{"compound": "zinc-blende CdTe", "space_group": "F-43m, No. 216", "system": "point defect Sn_Cd, charge 0, atom: Cd with 4 Te at 2.83 to 2.84 Å, 4.7 Å from the defect", "method": "PBEsol ΔSCF on r2SCAN geometries", "remark": "such values missed their lab check, which had only other elements", "core-level Cd 3d binding-energy shift (relative to the perfect crystal) [eV]": 0.01}